Simulation summary

hexagonal Al₃PAs₂ (P6₃mc) by PBEsol -> volume per atom 22.1 Å³/atom
orthorhombic GeSi₇ (Cmm2) by SCAN+rVV10 -> volume per atom 21.3 Å³/atom
orthorhombic K₂Ag₂TiSe₄ (potassium silver titanium selenide) (C222) by rMS-RPBEl -> volume per atom 29.7 Å³/atom
LiAg2NbSeS3 (Cm) by PBEsol -> volume per atom 26.7 Å³/atom